Formula & Space group & System & Method & Remark & Result \\
\hline
NbBi2O6 & Pbca & - & LDA & - & D(E) averaged from about 0.4 eV below to about 0.4 eV above EF 0.425 states/eV per atom \\
MoTe8W3 & Pm, No. 6 & under 0.5 GPa & PBE+D3(BJ) & - & D(E) averaged from about 0.4 eV below to about 0.4 eV above EF 0.311 states/eV per atom \\
WMo5N6 & C2/m & +3% uniaxial strain along [001], other dimensions held & PBEsol & - & D(E) averaged from about 0.4 eV below to about 0.4 eV above EF 0.499 states/eV per atom; strain energy per atom 21.37 meV/atom; uniaxial stress (tension positive) 22.89 GPa \\
N8Nb4Ta3Zr & P3m1, No. 156 & -1% (0001) biaxial strain & PBE & - & D(E) averaged from about 0.4 eV below to about 0.4 eV above EF 0.230 states/eV per atom; strain energy per atom 5.053 meV/atom; mean in-plane stress σ∥ (positive = tensile) -7.290 GPa \\
AuIn4Ni6Pd & Pmm2, No. 25 & +1.6% (001) biaxial strain & PBE & - & D(E) averaged from about 0.4 eV below to about 0.4 eV above EF 0.774 states/eV per atom; strain energy per atom 4.644 meV/atom; mean in-plane stress σ∥ (positive = tensile) 2.570 GPa \\
GePd4Si & Pmmn, No. 59 & - & PBE & - & D(E) averaged from about 0.4 eV below to about 0.4 eV above EF 0.472 states/eV per atom \\
ReS2Se2W & Pm, No. 6 & - & LDA & - & D(E) averaged from about 0.4 eV below to about 0.4 eV above EF 0.395 states/eV per atom \\
Nb2W2As3P5 & Cm & - & PBEsol & doubtful: the average over energy may be far from the value at the Fermi level itself, and can even change the other way & D(E) averaged from about 0.4 eV below to about 0.4 eV above EF 0.287 states/eV per atom \\
B8Ta3V3 & Cm, No. 8 & -2.4% (001) biaxial strain & r2SCAN & - & D(E) averaged from about 0.4 eV below to about 0.4 eV above EF 0.326 states/eV per atom; strain energy per atom 23.44 meV/atom; mean in-plane stress σ∥ (positive = tensile) -16.88 GPa \\
WSe3 & P6/mmm & - & r2SCAN & - & D(E) averaged from about 0.4 eV below to about 0.4 eV above EF 0.656 states/eV per atom \\
As6Ta5 & P6_3/mcm, No. 193 & - & PBE & - & D(E) averaged from about 0.4 eV below to about 0.4 eV above EF 0.496 states/eV per atom \\
C2Hf3N3SiZr3 & Cm, No. 8 & -0.8% (001) biaxial strain & LDA & - & D(E) averaged from about 0.4 eV below to about 0.4 eV above EF 0.280 states/eV per atom \\
SrVP2 & Cmce & - & r2SCAN & - & D(E) averaged from about 0.4 eV below to about 0.4 eV above EF 0.474 states/eV per atom \\
CsN6W2 & Fd-3m, No. 227 & under 2.5 GPa & PBE & - & D(E) averaged from about 0.4 eV below to about 0.4 eV above EF 0.995 states/eV per atom \\
chromite (FeCr2O4) & - & - & rSCAN & doubtful & D(E) averaged from about 0.4 eV below to about 0.4 eV above EF 0.384 states/eV per atom; spin polarisation of the electronic states near the Fermi level 98.95 % \\
Zr3Al3C5 & P63/mmc & - & revTPSS & - & D(E) averaged from about 0.4 eV below to about 0.4 eV above EF 0.093 states/eV per atom \\
zeta-FeZn13 & - & - & PBEsol & - & D(E) averaged from about 0.4 eV below to about 0.4 eV above EF 0.282 states/eV per atom \\
Hf2S2SeTe & Cm, No. 8 & - & r2SCAN+D3(BJ) & - & D(E) averaged from about 0.4 eV below to about 0.4 eV above EF 0.153 states/eV per atom \\
TaW5N6 & Cm & - & r2SCAN & - & D(E) averaged from about 0.4 eV below to about 0.4 eV above EF 0.461 states/eV per atom \\
Ta3MoO8 & Immm & at 20 GPa & r2SCAN & - & D(E) averaged from about 0.4 eV below to about 0.4 eV above EF 0.210 states/eV per atom; spin polarisation of the electronic states near the Fermi level -29.04 %; maximum local spin moment 1.871 μ_B \\
HfMoO8V2 & P2, No. 3 & - & PBE & - & D(E) averaged from about 0.4 eV below to about 0.4 eV above EF 0.572 states/eV per atom; spin polarisation of the electronic states near the Fermi level 88.92 %; maximum local spin moment 1.247 μ_B \\
NbS4Te4W3 & Pm, No. 6 & - & vdW-DF-C09 & - & D(E) averaged from about 0.4 eV below to about 0.4 eV above EF 0.356 states/eV per atom \\
Au2Li & Cmmm, No. 65 & - & TPSS & - & D(E) averaged from about 0.4 eV below to about 0.4 eV above EF 0.252 states/eV per atom \\
Ti3CrW2N6 & P-6 & - & r2SCAN & doubtful & D(E) averaged from about 0.4 eV below to about 0.4 eV above EF 0.247 states/eV per atom \\
TiV2NbO8 & Cmm2 & -1% uniaxial strain along [001] & PBE & - & D(E) averaged from about 0.4 eV below to about 0.4 eV above EF 0.363 states/eV per atom; spin polarisation of the electronic states near the Fermi level 89.26 %; maximum local spin moment 1.366 μ_B \\
NbPt3S4Se4 & P3m1, No. 156 & - & optB88-vdW & - & D(E) averaged from about 0.4 eV below to about 0.4 eV above EF 0.610 states/eV per atom \\
Fe3GaTi2 & P6_3/mmc, No. 194 & - & revTPSS & doubtful & D(E) averaged from about 0.4 eV below to about 0.4 eV above EF 0.693 states/eV per atom; spin polarisation of the electronic states near the Fermi level 7.27 %; maximum local spin moment 1.681 μ_B \\
bismuth & C2/m, No. 12 & - & PBEsol & - & D(E) averaged from about 0.4 eV below to about 0.4 eV above EF 0.550 states/eV per atom \\
CrS2 & Fd-3m & -1.5% biaxial strain in the (001) plane & PBEsol & - & D(E) averaged from about 0.4 eV below to about 0.4 eV above EF 0.685 states/eV per atom; spin polarisation of the electronic states near the Fermi level 74.97 %; maximum local spin moment 2.203 μ_B; strain energy per atom 2.493 meV/atom; mean in-plane stress σ∥ (positive = tensile) -1.486 GPa \\
Co4NiSi10 & Immm, No. 71 & +0.8% (001) biaxial strain & PBEsol & - & D(E) averaged from about 0.4 eV below to about 0.4 eV above EF 0.299 states/eV per atom; strain energy per atom 1.360 meV/atom; mean in-plane stress σ∥ (positive = tensile) 2.285 GPa \\
HfTi3Si8 & Imm2 & +4.5% shear strain between [001] and [010] & PBE & - & D(E) averaged from about 0.4 eV below to about 0.4 eV above EF 0.297 states/eV per atom; strain energy per atom 11.09 meV/atom; stress in shear 5.221 GPa \\
NbS7SeW3 & P3m1, No. 156 & uniaxial strain ∥ [1-100]: -1% & optB86b-vdW & - & D(E) averaged from about 0.4 eV below to about 0.4 eV above EF 0.192 states/eV per atom \\